Computed values

According to r2SCAN, CaSn2 [R-3m] has a closest Sn–Sn contact distance of 2.91 Å and a NN Ca–Sn separation of 3.30 Å.

At the r2SCAN level, CaAu<sub>2</sub> intermetallic [P6/mmm] shows a closest Au–Au contact distance of 2.71 Å and a NN Ca–Au separation of 3.24 Å.

At the r2SCAN level, SrNiIrP<sub>2</sub> (strontium nickel iridium phosphide) [I-4m2] shows a NN Ir–P separation of 2.30 Å, a NN Ni–P separation of 2.30 Å and a NN Sr–P separation of 3.25 Å.

According to r2SCAN+rVV10, C22H12S [P21] has a NN C–H separation of 1.08 Å, a closest C–C contact distance of 1.36 Å and a NN C–S separation of 1.74 Å.

According to r2SCAN, YAg<sub>2</sub>SnSe<sub>4</sub> (yttrium silver tin selenide) [P2/m] has a NN Ag–Se separation of 2.85 Å, a NN Sn–Se separation of 2.86 Å and a NN Y–Se separation of 2.86 Å.

According to r2SCAN+rVV10, C<sub>15</sub>H<sub>14</sub>O<sub>7</sub> [P2<sub>1</sub>] has a NN C–H separation of 1.09 Å, a NN C–O separation of 1.20 Å and a closest C–C contact distance of 1.36 Å.

According to r2SCAN+rVV10, He [Fm-3m] has a closest He–He contact distance of 4.55 Å.

According to r2SCAN+rVV10, Rb<sub>2</sub>DyErSe<sub>4</sub> (rubidium dysprosium erbium selenide) [P2/m] has a NN Er–Se separation of 2.85 Å, a NN Dy–Se separation of 2.87 Å and a NN Rb–Se separation of 3.39 Å.

According to r2SCAN, HfZrCu<sub>2</sub>Ga<sub>2</sub> intermetallic [P-6m2] has a NN Cu–Ga separation of 2.43 Å, a NN Hf–Cu separation of 2.74 Å and a NN Zr–Ga separation of 2.83 Å.

According to r2SCAN+U, CuO<sub>6</sub>Ra<sub>2</sub>Te [C2/m] has a NN Te–O separation of 1.92 Å, a NN Cu–O separation of 1.99 Å and a NN Ra–O separation of 2.80 Å.

At the r2SCAN+rVV10 level, AgGeSn<sub>2</sub>Te<sub>4</sub> [P2/m] shows a NN Ge–Te separation of 2.97 Å, a NN Ag–Te separation of 2.98 Å and a NN Sn–Te separation of 3.09 Å.

At the r2SCAN level, Cs<sub>2</sub>KO<sub>7</sub>RbV<sub>2</sub> [C2/m] shows a NN V–O separation of 1.68 Å, a NN K–O separation of 2.68 Å, a NN Rb–O separation of 2.99 Å and a NN Cs–O separation of 3.02 Å.

According to r2SCAN, K<sub>6</sub>P<sub>6</sub>O<sub>18</sub>·3H<sub>2</sub>O [P2<sub>1</sub>/m] has a NN H–O separation of 0.97 Å, a NN P–O separation of 1.48 Å and a NN K–O separation of 2.69 Å.

At the r2SCAN+U+rVV10 level, CuPO<sub>3</sub>F·2H<sub>2</sub>O [P2<sub>1</sub>/c] shows a NN H–O separation of 0.98 Å, a NN P–O separation of 1.50 Å, a NN P–F separation of 1.57 Å and a NN Cu–O separation of 1.91 Å.

At the r2SCAN level, MgAg<sub>3</sub>Au intermetallic [Cmcm] shows a closest Ag–Ag contact distance of 2.86 Å and a NN Mg–Au separation of 2.86 Å.

At the r2SCAN level, Ca<sub>5</sub>Zn<sub>4</sub>Ga intermetallic [P4/mmm] shows a NN Ca–Ga separation of 3.15 Å and a NN Ca–Zn separation of 3.15 Å.

At the r2SCAN+rVV10 level, AgPb<sub>2</sub>PaS<sub>5</sub> (silver lead protactinium sulfide) [Cmc2<sub>1</sub>] shows a NN Ag–S separation of 2.46 Å, a NN Pa–S separation of 2.62 Å and a NN Pb–S separation of 2.76 Å.

At the r2SCAN+rVV10 level, RbC6HO4Cl2·2H2O [P21/c] shows a NN H–O separation of 0.97 Å, a NN C–O separation of 1.23 Å, a closest C–C contact distance of 1.37 Å, a NN C–Cl separation of 1.72 Å and a NN Rb–O separation of 2.87 Å.

According to r2SCAN, Ti<sub>4</sub>CrMn<sub>5</sub> intermetallic [P4/mmm] has a NN Ti–Mn separation of 2.59 Å and a NN Cr–Mn separation of 2.60 Å.

At the r2SCAN level, Cu<sub>3</sub>AuF<sub>8</sub> (copper gold fluoride) [P-1] shows a NN Cu–F separation of 1.87 Å and a NN Au–F separation of 2.06 Å.

At the r2SCAN level, MnCu<sub>3</sub>Al<sub>4</sub> intermetallic [P4/mmm] shows a NN Cu–Al separation of 2.54 Å and a NN Mn–Al separation of 2.63 Å.

At the r2SCAN level, Mg2Pt3O8 [C2/m] shows a NN Mg–O separation of 1.96 Å and a NN Pt–O separation of 1.99 Å.

At the r2SCAN+rVV10 level, Na<sub>2</sub>AcScTe<sub>4</sub> (sodium actinium scandium telluride) [P2/m] shows a NN Sc–Te separation of 2.99 Å, a NN Na–Te separation of 3.14 Å and a NN Ac–Te separation of 3.27 Å.

At the r2SCAN+rVV10 level, C<sub>36</sub>H<sub>34</sub>O<sub>4</sub> [P-1] shows a NN C–H separation of 1.08 Å, a NN C–O separation of 1.22 Å and a closest C–C contact distance of 1.37 Å.

According to r2SCAN+rVV10, C<sub>10</sub>H<sub>16</sub>BrCuN<sub>4</sub>Se<sub>2</sub> [C2/c] has a NN H–C separation of 1.08 Å, a NN N–C separation of 1.35 Å, a NN C–Se separation of 1.87 Å, a NN Cu–Se separation of 2.31 Å and a NN Cu–Br separation of 2.40 Å.

At the r2SCAN+U level, MgMnNiO<sub>9</sub>P<sub>2</sub> [Pnma] shows a NN P–O separation of 1.50 Å, a NN Mn–O separation of 1.72 Å, a NN Ni–O separation of 2.00 Å and a NN Mg–O separation of 2.09 Å.

According to r2SCAN+rVV10, orthorhombic C4H6AgN3O5 [Pnma] has a NN N–H separation of 1.02 Å, a NN C–H separation of 1.09 Å, a NN C–O separation of 1.25 Å, a NN O–N separation of 1.25 Å and a NN Ag–O separation of 2.34 Å.

According to r2SCAN, FeAl<sub>2</sub>S<sub>4</sub> (iron aluminum sulfide) [Fd-3m] has a NN Fe–S separation of 2.33 Å and a NN Al–S separation of 2.42 Å.

According to r2SCAN+rVV10, C<sub>16</sub>H<sub>18</sub>Cs<sub>2</sub>N<sub>4</sub>O<sub>12</sub>V<sub>2</sub> [P-1] has a NN O–H separation of 0.98 Å, a NN C–H separation of 1.08 Å, a NN C–O separation of 1.29 Å, a NN C–N separation of 1.30 Å, a closest C–C contact distance of 1.38 Å and a NN V–O separation of 1.63 Å.

At the r2SCAN level, Sr<sub>5</sub>P<sub>9</sub> (strontium phosphide) [Fdd2] shows a closest P–P contact distance of 2.18 Å and a NN Sr–P separation of 3.02 Å.

At the r2SCAN level, Cu<sub>2</sub>TiAl intermetallic [P6<sub>3</sub>/mmc] shows a closest Cu–Cu contact distance of 2.45 Å, a NN Cu–Al separation of 2.46 Å and a NN Cu–Ti separation of 2.57 Å.

At the r2SCAN level, NbMoPt<sub>6</sub> intermetallic [Pmm2] shows a NN Mo–Pt separation of 2.73 Å, a closest Pt–Pt contact distance of 2.73 Å and a NN Nb–Pt separation of 2.76 Å.